1. CmPd3 (Pm-3m): r2SCAN+SOC calculated band gap E_g 0.00 eV
2. Ti₇Mn₂ (No. 12), -0.8% equibiaxial strain in (001): OFR2 volume 15.0 Å³ per atom
3. 4H(a)-TaSe₂, +3.6% [11̄00]/[0001] shear strain: r2SCAN+D3(BJ) (remark: doubtful: the cell's symmetry or starting geometry may have kept it from a lower structure) ΔE vs. the undeformed cell 1.404 meV/atom, τ_shear 0.058 GPa
4. RhCu₇ (No. 225), +2% equibiaxial strain in (001): DFT-HSE06 calculated band gap E_g 0.00 eV
5. Zr₂TiS₂Se₄ (No. 164): optPBE-vdW volume 24.3 Å³ per atom
6. Ca₃SnSe₄ (No. 123): DFT-r2SCAN incompressibility 52 GPa
7. InGaN₂ (No. 166): SevenNet-0 (machine-learned potential) volume 11.6 Å³ per atom
8. LiNbRhTl (No. 216): PET-OMat-S+D3(BJ) (machine-learned potential) incompressibility 146 GPa